crystal & space group & functional & result \\
\hline
ThOTe & No. 129 & DFT-PBE & net magnetic moment 0.00 μB per atom \\
Mn4P2S & No. 119 & r2SCAN+rVV10 & net magnetic moment 0.00 μB per atom \\
ReLi2O4 & No. 109 & DFT-r2SCAN & density 6.64 g/cm³; energy above competing phases 70 meV/atom; cohesive energy 5.11 eV/atom \\
Li2GeVO5 & No. 129 & DFT-r2SCAN & volume 10.6 Å³ per atom \\